DFT results

Within r²SCAN+rVV10//rev-vdW-DF2, CH3NH2 on the Ni/Si-terminated NiSi(010) surface (b < a < c setting) (remark: the same calculation in rev-vdW-DF2 missed its lab check on binding energies) is found to have a harmonic Gibbs free energy of adsorption at 10 Pa and 200 °C of -0.36 eV, a harmonic Gibbs free energy of adsorption at 10 Pa and 300 °C of -0.11 eV and a harmonic Gibbs free energy of adsorption at 10 Pa and 400 °C of 0.14 eV.

a Pbcn HfO2 (100) slab in vacuum (8 cation layers) (indexed on a 4.9 × 5.7 × 5.2 Å cell, bare) was studied in r²SCAN+rVV10 (remark: not checked against measurements; the k-mesh can miss a band edge), where its ionisation potential averaged over the two faces equals 7.71 eV, its electron affinity χ (two-surface average) equals 3.18 eV and its calculated bandgap energy (counting any surface states) equals 4.53 eV.

Within harmonic transition-state theory on optB88-vdW//rev-vdW-DF2, the decomposition of surface-bound CH3C(C)CHC(C)CH to surface-bound CH3C(C)CHC(C)C and hydrogen adatom on Ru(0001) (remark: the same calculation in rev-vdW-DF2 missed its lab check on barriers) is found to have a decadic logarithm of the forward rate coefficient in s⁻¹ at 200 °C of 7.5, a decadic logarithm of the forward rate coefficient in s⁻¹ at 300 °C of 8.5, a decadic logarithm of the forward rate coefficient in s⁻¹ at 400 °C of 9.2 and a log10 of the reverse reaction rate per site in s⁻¹ at unit coverages and 300 °C of 8.2.

the isolated neutral Ti–Te diatomic system (lowest electronic state found, the interaction energy over the bare nuclei's repulsion) was studied in scalar-relativistic r²SCAN (remark: not checked against measurements; r2SCAN's free Ti atom has a configuration that isn't the lowest in CCSD(T)), where its ratio of the interatomic potential to the unscreened nuclear Coulomb repulsion at 1.6 Å equals 0.00135, its ratio of the interatomic potential to the unscreened nuclear Coulomb repulsion at 1.8 Å equals 0.000402, its ratio of the interatomic potential to the unscreened nuclear Coulomb repulsion at 2 Å equals -0.000137 and its ratio of the interatomic potential to the unscreened nuclear Coulomb repulsion at 2.2 Å equals -0.000418.